When Si on the Hf sublattice at the 180° domain boundary on (010) in polar orthorhombic Hf0.5Zr0.5O2 (Pca2_1, No. 29) (with the tetragonal pattern reversed and the polar layers in register, which is locally Pbca, cations ordered in planes that alternate along c, at +1% biaxial strain across the polar axis, charge 0, defect at (0, 0, 0) of the non-polar parent's cell, one defect per 53 Å² of wall, wall moving with oxygen crossing the cation plane) is calculated with PBEsol on r²SCAN+rVV10 geometries (remark: not checked against measurements), the barrier for the same area of wall without the defect is 0.762 eV.

When Pb_Ba at the 180° (100) domain wall in tetragonal BaTiO3 (with a and b clamped to SrTiO3, charge 0, defect at (0, 0, 0) of the non-polar parent's cell, one defect per 65 Å² of wall, wall moving held flat) is calculated with HSE06 on r²SCAN+rVV10 geometries (remark: not checked against measurements; may not be converged with the cell's length), the barrier for the same area of wall without the defect is 0.435 eV.

When N-doped tetragonal PbTiO3 (N on the O site at a head-to-tail 90° (101) domain wall) (charge -1, defect at (0.5, 0, 0.5) of the non-polar parent's cell, one defect per 89 Å² of wall) is calculated with PBEsol on r²SCAN+rVV10 geometries (remark: not checked against measurements; a lower bound), the barrier for the same area of wall without the defect is 0.047 eV.

When a vacancy on the O sublattice at the 180° ferroelectric domain wall on (100) in polar orthorhombic (Pca2₁) HfO2 (with the tetragonal pattern kept and the polar layers in register, charge +1, defect at (0.25, 0.75, 0.25) of the non-polar parent's cell, 3-fold O site, one defect per 51 Å² of wall, wall moving with oxygen staying in its cation tetrahedron) is calculated with LDA on r²SCAN+rVV10 geometries (remark: not checked against measurements; depends on the cell's width), the barrier for the same area of wall without the defect is 0.316 eV.